With LAK with a full core hole on r2SCAN geometries, we obtain for an O atom (neighbours Zn at 2.01 Å (which has 4 O), Zn at 2.02 Å (4 O), In at 2.09 Å (6 O), In at 2.57 Å (6 O)) in InGaZnO4 in a low-density amorphous state at 4.75 g/cm³ (non-defective cell, melt-quench realization 7, spectrum broadened by 1 eV, photon energies calibrated using the experimental ZnO peak) (remark: such values missed their lab check; a learned potential made the glass) a photon energy at which the O K-edge absorption cross section first reaches 0.25 Mb of 531.35 eV, an O K-edge XAS centroid (528–548 eV) of 538.02 eV, an O K-edge XAS peak position (1st of 2 peaks) of 534.1 eV and an O K-edge NEXAFS peak energy (2nd peak out of 2) of 540.7 eV.